compound & case & theory & remark & formation energy (charge 0) [eV] & formation energy (charge -1) [eV] \\
\hline
interstitial H near the interface of Al2O3 on cation-terminated In0.5Ga0.5As(001) & 0.1 Å into the amorphous Al2O3 from interface 1, the upper cation-terminated (001) face of In0.5Ga0.5As against Al2O3, bonded to 1 O at charge +1, bonded to 1 O at charge -1, Fermi level at the VBM of In0.5Ga0.5As, against H2 molecules & HISS & one site in one model; the H stays a proton, with its electrons on the stack's own atoms; not checked against measurements & 0.58 & 1.62 \\